r2SCAN molecular dynamics predicts that one impact of a neutral 50 eV Ar atom on a-SiO<sub>2</sub> surface model carrying 1.4 free OH per square nanometre (incident at 55° from the normal, on a line that passes 1.36 Å from O 3.6 Å below the top and 1.60 Å from O 4.2 Å below the top, slab at 0 K, depths below the host's highest atom, negative above it) (remark: one trajectory, not a mean; a learned potential made the glass) has a nearest-neighbor distance of the projectile at t = 26 fs of 2.53 Å, a nearest-neighbor distance of the projectile at t = 30.2 fs of 2.52 Å, a nearest-neighbor distance of the projectile at t = 55.5 fs of 1.92 Å, a nearest-neighbor distance of the projectile at t = 74.7 fs of 1.46 Å, a nearest-neighbor distance of the projectile at t = 85.9 fs of 2.00 Å and a nearest-neighbor distance of the projectile at t = 301.3 fs of 2.70 Å.
PW6B95-D3(BJ)//ωB97X-D3(BJ) gives the reactant complex (RC) of the protolysis Ta(CH<sub>3</sub>)<sub>3</sub>Cl<sub>2</sub>(g) + HBr(g) → Ta(CH<sub>3</sub>)<sub>3</sub>BrCl(g) + HCl(g) (multiplicity: singlet) (remark: not checked against measurements) a relative enthalpy at 298 K (vs. separated reactants) of -12.1 kJ mol⁻¹.